silicon, Vac_Si-B_Si associate, charge -1, spin 1, about C3v symmetry, nucleus: Si with 3 Si at 2.36 to 2.37 Å, with the most spin, mean of 3 alike; PBEsol on HSE06 geometries; N↑ − N↓ in the atom's Voronoi cell: 0.317 electrons